{"compound": "low-density a-InGaZnO4 model with ρ = 4.75 g·cm⁻³", "system": "O atom (bonded to 2 In and 1 Zn; 3.98 Å from the defect) at an O vacancy holding one H (charge +1; as H on metal; the missing O was bonded to 2 In, 1 Ga and 1 Zn; nearest metals Ga at 2.0 Å, In at 2.0 Å, In at 2.5 Å, Zn at 2.8 Å and Zn at 3.5 Å)", "method": "r2SCAN", "remark": "such values missed their lab check; a learned potential made the glass", "¹⁷O quadrupolar coupling constant C_Q [MHz]": 5.08, "η (EFG)": 0.58}